Computed values

PBEsol run on bcc Fe (Im-3m), (111) surface, 4.8 Å film finished: largest spin moment on one atom = 2.804 μB